Computed values

Calculations on the reaction O-H* + O-Zr(NMe2)3* → (O)2Zr(NMe2)2* + HNMe2 (later ligand exchange; following O-H* + Zr(NMe2)4 → O-Zr(NMe2)3* + HNMe2; the grafted Zr is bonded to one O of the surface) on amorphous SiO2 with a surface OH concentration of 4.1 per nm² (1.45 nm² cell) with transition-state theory on RPBE//r2SCAN+rVV10 (remark: r2SCAN+rVV10 missed its lab check on barriers; may be largely strain; one patch of a glass that a learned potential made) yield a log10[k(100 °C)/s⁻¹] of 9.4, a log10[k(200 °C)/s⁻¹] of 10.0, a log10[k(300 °C)/s⁻¹] of 10.5 and a log10[k(400 °C)/s⁻¹] of 10.8.